## trigonal IrPtCo2Cu2 (space group No. 156), +1.5% uniaxial strain along [0001]
DFT (PBEsol) results
average strain perpendicular to the loading direction: -0.284 %

## BiRuO3 (space group R3c), +0.75% uniaxial strain along [0001]
DFT (PBE) results
average strain perpendicular to the loading direction: -0.162 %

## tetragonal PtZnAl4 (space group No. 97), -1.6% uniaxial strain along [001]
DFT-LDA results
average strain perpendicular to the loading direction: 0.424 %

## hexagonal VSiC2 (space group No. 186), -1.5% uniaxial strain along [1-100]
DFT (r2SCAN) results
average strain perpendicular to the loading direction: 0.345 %

## ZrO2 (space group P42/nmc), +2.4% uniaxial strain along [110]
DFT (PBEsol) results
average strain perpendicular to the loading direction: -0.436 %

## trigonal Mo3CrN4 (space group No. 164), +1.6% uniaxial strain along [1-100]
DFT (PBEsol) results
average strain perpendicular to the loading direction: -0.374 %

## hexagonal SnSiC2 (space group No. 186), -1% uniaxial strain along [0001]
DFT (PBE) results
average strain perpendicular to the loading direction: 0.143 %

## YAgTe2 (space group P-421m), +2% uniaxial strain along [110]
DFT (PBEsol) results
average strain perpendicular to the loading direction: -0.535 %

## K2Sn2AsSb (space group P3m1), -1% uniaxial strain along [1-100]
DFT (PBE) results
average strain perpendicular to the loading direction: 0.279 %

## hexagonal NbSiC2 (space group No. 186), -2.4% uniaxial strain along [11-20]
DFT (PBE) results
average strain perpendicular to the loading direction: 0.572 %

## rhombohedral InScZnO4 (space group No. 160), +2% uniaxial strain along [11-20]
DFT-LDA results
average strain perpendicular to the loading direction: -0.761 %

## rhombohedral La2FeAlO6 (space group No. 148), -4.5% uniaxial strain along [0001]
DFT (PBEsol) results
average strain perpendicular to the loading direction: 1.395 %

## rhombohedral CuSnF6 (space group No. 148), -1% uniaxial strain along [0001]
DFT (PBEsol) results
average strain perpendicular to the loading direction: 0.617 %

## In7P5As2 (space group R3m), -1.2% uniaxial strain along [0001]
DFT (PBEsol) results
average strain perpendicular to the loading direction: 0.288 %

## hexagonal Mo3ReS8 (space group No. 187), -1.5% uniaxial strain along [1-100]
PBE+D3(BJ) results
average strain perpendicular to the loading direction: 0.272 %

## hexagonal Sc6CoTe2 (space group No. 189), -1.5% uniaxial strain along [0001]
DFT (PBEsol) results
average strain perpendicular to the loading direction: 0.393 %